DFT results

r2SCAN run on Pr₂Hf₂O₅S₂ (space group I4/mmm) finished: 5d orbital population per Pr atom (occupied states) = 1.5, barycentre of the filled part of the Pr 5d band referenced to the valence band edge E_v = -3.11 eV, 5d orbital population per Hf atom (occupied states) = 1.7, barycentre of the filled part of the Hf 5d band referenced to the valence band edge E_v = -4.22 eV, 2p orbital population per O atom (occupied states) = 4.9, barycentre of the filled part of the O 2p band referenced to the valence band edge E_v = -3.41 eV
r2SCAN run on La2IrPdAg (space group P4/nmm) finished: 5d orbital population per La atom (occupied states) = 2.1, E_F-referenced center of mass of the occupied La 5d partial DOS = -2.41 eV, 4f orbital population per La atom (occupied states) = 0.2, E_F-referenced center of mass of the occupied La 4f partial DOS = -1.98 eV, 5d orbital population per Ir atom (occupied states) = 8.1, E_F-referenced center of mass of the occupied Ir 5d partial DOS = -2.22 eV
r²SCAN+rVV10 run on C₁₂H₉NO₃S₂ (space group P1̄) finished: 2p orbital population per C atom (occupied states) = 2.6, barycentre of the filled part of the C 2p band referenced to the valence band edge E_v = -5.80 eV, 1s orbital population per H atom (occupied states) = 0.6, barycentre of the filled part of the H 1s band referenced to the valence band edge E_v = -6.16 eV, 2p orbital population per O atom (occupied states) = 4.1, barycentre of the filled part of the O 2p band referenced to the valence band edge E_v = -5.31 eV
r²SCAN+rVV10 run on C₃H₁₀ClNO₃ (space group P2₁2₁2₁) finished: 2p orbital population per C atom (occupied states) = 2.6, barycentre of the filled part of the C 2p band referenced to the valence band edge E_v = -4.43 eV, 1s orbital population per H atom (occupied states) = 0.5, barycentre of the filled part of the H 1s band referenced to the valence band edge E_v = -5.37 eV, 2p orbital population per O atom (occupied states) = 4.8, barycentre of the filled part of the O 2p band referenced to the valence band edge E_v = -3.40 eV
r2SCAN run on Ta₅Nb₆Au (space group Immm) finished: 5d orbital population per Ta atom (occupied states) = 4.0, E_F-referenced center of mass of the occupied Ta 5d partial DOS = -1.74 eV, 4d orbital population per Nb atom (occupied states) = 4.3, E_F-referenced center of mass of the occupied Nb 4d partial DOS = -1.86 eV, 5d orbital population per Au atom (occupied states) = 9.4, E_F-referenced center of mass of the occupied Au 5d partial DOS = -5.59 eV
r2SCAN run on Fe₃Ni₁₂Ga (space group P4/mmm) finished: 3d orbital population per Fe atom (occupied states) = 6.6, E_F-referenced center of mass of the occupied Fe 3d partial DOS = -3.78 eV, 3d orbital population per Ni atom (occupied states) = 8.8, E_F-referenced center of mass of the occupied Ni 3d partial DOS = -2.38 eV, 4s orbital population per Ga atom (occupied states) = 1.3, E_F-referenced center of mass of the occupied Ga 4s partial DOS = -7.64 eV
r2SCAN run on Ba₃Ru₂IrO₉ (space group R3̄m) finished: 5p orbital population per Ba atom (occupied states) = 5.9, E_F-referenced center of mass of the occupied Ba 5p partial DOS = -12.32 eV, 4d orbital population per Ru atom (occupied states) = 5.9, E_F-referenced center of mass of the occupied Ru 4d partial DOS = -4.02 eV, 5d orbital population per Ir atom (occupied states) = 6.8, E_F-referenced center of mass of the occupied Ir 5d partial DOS = -3.77 eV
r²SCAN+U+rVV10 run on Tl₂VBr₅ (space group Cmcm) finished: 6s orbital population per Tl atom (occupied states) = 2.0, barycentre of the filled part of the Tl 6s band referenced to the valence band edge E_v = -3.55 eV, 6p orbital population per Tl atom (occupied states) = 0.8, 3d orbital population per V atom (occupied states) = 3.5, barycentre of the filled part of the V 3d band referenced to the valence band edge E_v = -1.73 eV, 4p orbital population per Br atom (occupied states) = 5.4
r2SCAN run on Rh₂CuZn₃ (space group P4/mmm) finished: 4d orbital population per Rh atom (occupied states) = 8.8, E_F-referenced center of mass of the occupied Rh 4d partial DOS = -2.15 eV, 3d orbital population per Cu atom (occupied states) = 9.8, E_F-referenced center of mass of the occupied Cu 3d partial DOS = -3.37 eV, 3d orbital population per Zn atom (occupied states) = 10, E_F-referenced center of mass of the occupied Zn 3d partial DOS = -7.16 eV
r²SCAN+rVV10 run on Cs3TlHg2Br8 (space group P-3m1) finished: 5p orbital population per Cs atom (occupied states) = 6.0, barycentre of the filled part of the Cs 5p band referenced to the valence band edge E_v = -7.69 eV, 6s orbital population per Tl atom (occupied states) = 1.9, barycentre of the filled part of the Tl 6s band referenced to the valence band edge E_v = -3.63 eV, 6p orbital population per Tl atom (occupied states) = 1.0, 5d orbital population per Hg atom (occupied states) = 10
r²SCAN+U run on LaCuNb₂O₇Cl (space group Pbam) finished: 5d orbital population per La atom (occupied states) = 1.1, barycentre of the filled part of the La 5d band referenced to the valence band edge E_v = -2.95 eV, 4f orbital population per La atom (occupied states) = 0.2, barycentre of the filled part of the La 4f band referenced to the valence band edge E_v = -1.90 eV, 3d orbital population per Cu atom (occupied states) = 9.2, barycentre of the filled part of the Cu 3d band referenced to the valence band edge E_v = -3.44 eV
r2SCAN run on FeIr₂Cu (space group C2/m) finished: 3d orbital population per Fe atom (occupied states) = 6.5, E_F-referenced center of mass of the occupied Fe 3d partial DOS = -3.52 eV, 5d orbital population per Ir atom (occupied states) = 8.0, E_F-referenced center of mass of the occupied Ir 5d partial DOS = -3.41 eV, 3d orbital population per Cu atom (occupied states) = 9.7, E_F-referenced center of mass of the occupied Cu 3d partial DOS = -2.99 eV